Pd2CuGa [I4/mmm] by r2SCAN (remark: metallic, and in good metals electrons carry most of the heat) -> bulk over shear modulus 2.94, longitudinal sound speed 4.92 km/s, transverse sound speed 2.38 km/s, mean sound speed 2.68 km/s, Debye temperature 333 K, minimum lattice thermal conductivity 0.94 W/(m K)